Computed values

crystal & symmetry & system & method & remark & result \\
\hline
SnSiGe2S4Se4 & Pm & neutral sulfur monovacancy (next to 2 Ge and 1 Sn), 24-atom supercell & r²SCAN+rVV10 & doubtful & near-Fermi-level density of states (DOS, window half-width ≈ 0.4 eV) 0.104 states/eV per atom \\
Al4BiAs2Sb & R3m & (11-20) facet, 8.5 Å thick & MACE-MPA-0 (machine-learned potential) & - & surface energy per unit area 0.5 J m-2 \\
Pt4Pd & C2/m & - & SevenNet-l3i5 (machine-learned potential) & - & volume 16 Å³/atom \\
Mg2Zn2S3Se & P3m1 & antimony-on-selenium substitution, site fraction 1/4 & HSEsol & - & computed largest Eg near the Fermi energy 1.534 eV; computed E_LUMO − E_HOMO 0.000 eV \\
PdNiSi2 & Pmn21 & - & DFT-PBE & - & near-Fermi-level density of states (DOS, window half-width ≈ 0.2 eV) 0.275 states/eV per atom \\
ordered Mg0.5Zn0.5Cl2 & P-4m2 & aluminum-on-magnesium substitution, site fraction 1/4 & r²SCAN+D3(BJ) & - & net spin magnetization integrated over the cell 0.999 μB; largest atomic spin magnetic moment 0.273 μB \\
Li2Ga2S3O & Pc & - & WC & - & electron effective mass m* 0.35 mₑ \\
K2Ag2SeTe & P4mm & neutral potassium monovacancy (next to 4 Ag, 4 Se and 1 Te), 24-site supercell, all Δμ = 0 relative to the elemental phases & PBE+D4 & doubtful: it includes the strain energy of another functional's geometry & defect formation energy 2.0 eV \\
Si6C5Ge & Pmm2 & boron-on-carbon substitution (site 3 of 3), dopant: B, 20% & DFT (LDA) & - & near-Fermi-level density of states (DOS, window half-width ≈ 0.4 eV) 0.062 states/eV per atom \\
ordered RuGa0.5Al0.5 & P4/mmm & neutral ruthenium on the aluminum site, 32-site supercell, all Δμ = 0 relative to the elemental phases & PET-OMAD-S (machine-learned potential) & - & defect formation energy 1.8 eV \\
CeHfO4 & P4/mmm & - & DFT-PBEsol & - & highest Gamma-point phonon wavenumber of the calculated cell 640.5 cm⁻¹ \\
Ta & Im-3m & W substituting for Ta, 1 in 32 & revPBE & doubtful: it includes the strain energy of another functional's geometry & substitutional energy -0.2 eV \\
SnGeO4 & Cmmm & Al substituting for Ge, 1 in 4 & HSEsol & - & computed largest Eg near the Fermi energy 2.042 eV; net spin magnetization integrated over the cell 0.990 μB; largest atomic spin magnetic moment 0.144 μB \\
SnAsSe3 & R-3 & sheet, 1 layer & DFT (LDA) & - & electron affinity 4.7 eV \\
Si6Sn3GeC2 & P3 & neutral silicon on the carbon site (site 1 of 2), 36-site supercell, all Δμ = 0 relative to the elemental phases & DFT-PBEsol & - & defect formation energy 0.2 eV \\
InSb & - & (110) film, about 9 Å thick & PBE0@PBE & - & IP 5.2 eV \\